Relaxed structures from a DFT study of Al on La's site next to a vacancy of O in La2O3 (P-3m1); on the O site with 4 La at a mean 2.39 Å

They can include metastable forms, forms that only their symmetry keeps from distorting, and reference structures, such as a clean host or a free molecule. Many lattices were held, and may come from another functional. Learned potentials proposed many of the starting structures, and made any amorphous part.

A supercell with the defect (1 Al, 47 La and 71 O atoms, charge -1, net moment 1 μB), relaxed in HSE06:
119
Lattice="0 13.6321 0 11.8057 -6.816 0 0 -6.816 -12.254" pbc="T T T"
O 3.938 0.061 -12.252
O 4.264 -7.037 -12.172
O 7.903 -6.847 -12.214
O 9.822 -3.432 -12.217
O 1.939 -2.979 -12.194
O 11.491 -0.168 -12.168
O 7.851 -0.017 -12.197
O 0.006 0.068 -12.223
O 5.945 3.376 -12.202
La 11.799 -11.357 -10.774
La 3.941 -4.532 -10.799
La 1.964 -1.094 -10.757
La 1.967 5.714 -10.797
La 5.925 -7.962 -10.739
La 9.857 -7.936 -10.74
La 7.861 -4.579 -10.735
La 11.766 -4.518 -10.743
La 5.895 -1.134 -10.75
La 9.817 -1.144 -10.745
La 7.871 2.229 -10.725
La 3.987 2.305 -10.737
O 1.97 -5.647 -10.162
O 7.95 -9.143 -10.088
O 11.78 -9.088 -10.058
O 9.833 -5.683 -10.067
O 3.949 -2.264 -10.075
O 7.813 -2.327 -10.093
O 5.904 1.125 -10.06
O 1.982 1.259 -10.109
O 0.028 4.54 -10.066
O 3.908 4.542 -10.051
O 5.896 -5.665 -10.048
O 9.838 1.16 -10.037
O 5.93 -7.966 -8.253
O 9.828 -7.945 -8.294
O 7.864 -4.563 -8.274
O 0.007 -4.546 -8.304
O 3.928 -4.538 -8.321
O 11.789 -4.543 -8.294
O 1.958 -1.085 -8.288
O 5.925 -1.148 -8.313
O 9.816 -1.143 -8.276
O 3.97 2.29 -8.279
O 7.865 2.258 -8.26
O 1.963 5.745 -8.346
La 11.804 -9.084 -7.668
La 3.933 -2.254 -7.676
La 7.869 -2.292 -7.651
La 1.986 1.19 -7.683
La 0.025 4.563 -7.674
La 3.897 4.584 -7.666
La 1.979 7.986 -7.672
La 5.876 -5.68 -7.64
La 9.833 -5.685 -7.637
La 5.905 1.096 -7.632
La 9.847 1.132 -7.633
La 7.893 4.526 -7.644
O 1.965 -3.36 -6.152
O 3.993 -0.045 -6.202
O 1.938 3.501 -6.249
O 7.918 -6.817 -6.063
O 11.775 -6.805 -6.133
O 5.873 -3.409 -6.102
O 9.85 -3.445 -6.107
O 7.854 -0.029 -6.095
O 11.8 -0.006 -6.105
O 9.864 3.43 -6.115
O 3.906 6.847 -6.15
O 5.898 3.381 -6.042
La 11.795 -4.541 -4.713
La 1.964 -1.114 -4.726
La 4.042 2.336 -4.694
La 9.831 -7.949 -4.616
La 7.892 -4.582 -4.583
La 3.942 -4.508 -4.59
La 5.913 -1.178 -4.623
La 9.851 -1.147 -4.587
La 7.823 2.252 -4.554
La 11.788 2.312 -4.592
La 5.888 5.645 -4.562
La 1.932 5.729 -4.632
O 2.027 1.191 -4.191
O 5.863 1.052 -3.962
O 7.88 4.537 -3.951
O 3.846 4.57 -3.987
O 1.964 8.014 -3.963
O 0.049 11.405 -3.951
O 9.894 -5.66 -3.931
O 7.905 -2.306 -3.95
O 3.863 -2.221 -3.946
O 9.843 1.132 -3.947
O 0.006 4.479 -3.949
O 5.892 7.951 -3.947
Al 1.992 1.166 -2.33
O 5.947 -1.176 -2.21
O 1.914 -0.672 -2.213
O 0.361 2.018 -2.205
O 9.789 5.653 -2.205
O 1.956 5.754 -2.225
O 0.003 9.147 -2.16
O 3.938 9.163 -2.155
O 7.912 -4.572 -2.147
O 9.888 -1.168 -2.146
O 7.878 2.203 -2.133
O 5.863 5.715 -2.139
La 9.948 -5.72 -1.512
La 7.9 -2.29 -1.528
La 3.881 -2.114 -1.528
La 5.84 1.119 -1.535
La 9.875 1.121 -1.506
La 0.111 4.439 -1.527
La 3.888 4.515 -1.546
La 7.811 4.499 -1.547
La 1.976 8 -1.535
La 5.894 7.984 -1.506
La 0.022 11.482 -1.524
O 10.025 -3.523 -0.098
O 1.966 10.473 -0.129
O 5.751 3.316 -0.038
